First-principles data

ordered HfGe0.5Si0.5 (Amm2, #38); r2SCAN meta-GGA; shear modulus 86.5 GPa; Young's modulus 218 GPa; Poisson ratio 0.26; density 10.9 g/cm³; hydrostatic bulk modulus 150 GPa; universal anisotropy index 0.89
Ba2SrCu2 (P4/mbm, #127); r2SCAN meta-GGA; shear modulus 9.7 GPa; Young's modulus 25.0 GPa; Poisson ratio 0.28; density 4.58 g/cm³; hydrostatic bulk modulus 18.9 GPa; universal anisotropy index 0.42
Sc3(SeO3)4F (P63, #173); r2SCAN meta-GGA; shear modulus 34.8 GPa; Young's modulus 86.6 GPa; Poisson ratio 0.24; density 4.01 g/cm³; hydrostatic bulk modulus 56.2 GPa; universal anisotropy index 0.22
Ti2Pd3Cu2 (C2/m, #12); r2SCAN meta-GGA; shear modulus 63.5 GPa; Young's modulus 170 GPa; Poisson ratio 0.34; density 9.11 g/cm³; hydrostatic bulk modulus 175 GPa; universal anisotropy index 1.6
Mg2WPt9 (P4/mmm); r2SCAN meta-GGA; shear modulus 100 GPa; Young's modulus 263 GPa; Poisson ratio 0.31; density 18.1 g/cm³; hydrostatic bulk modulus 230 GPa; universal anisotropy index 0.24
Tl3US4 (Cmmm, #65); r2SCAN+rVV10; shear modulus 19.3 GPa; Young's modulus 49.6 GPa; Poisson ratio 0.28; density 7.31 g/cm³; hydrostatic bulk modulus 37.7 GPa; universal anisotropy index 0.65
blödite-type Na2Mn(SO4)2·4H2O; r2SCAN+U; shear modulus 20.1 GPa; Young's modulus 51.0 GPa; Poisson ratio 0.27; density 2.40 g/cm³; hydrostatic bulk modulus 36.5 GPa; universal anisotropy index 0.24
BaCaAg2 (P4/mmm); r2SCAN meta-GGA; shear modulus 13.9 GPa; Young's modulus 36.2 GPa; Poisson ratio 0.30; density 5.57 g/cm³; hydrostatic bulk modulus 30.8 GPa; universal anisotropy index 0.45
SrCaZnSi3 (Fmmm); r2SCAN meta-GGA; shear modulus 47.2 GPa; Young's modulus 114 GPa; Poisson ratio 0.21; density 3.49 g/cm³; hydrostatic bulk modulus 61.3 GPa; universal anisotropy index 0.31
C8H9IO2 (Cmc21); r2SCAN+rVV10; shear modulus 4.3 GPa; Young's modulus 11.4 GPa; Poisson ratio 0.33; density 2.04 g/cm³; hydrostatic bulk modulus 11.2 GPa; universal anisotropy index 1.5
Au6In2Si (R-3m, #166); r2SCAN meta-GGA; shear modulus 22.8 GPa; Young's modulus 64.0 GPa; Poisson ratio 0.40; density 13.7 g/cm³; hydrostatic bulk modulus 110 GPa; universal anisotropy index 0.19
Ho2CoGe2 (C2/m); r2SCAN meta-GGA; shear modulus 62.5 GPa; Young's modulus 155 GPa; Poisson ratio 0.24; density 9.17 g/cm³; hydrostatic bulk modulus 98.7 GPa; universal anisotropy index 0.10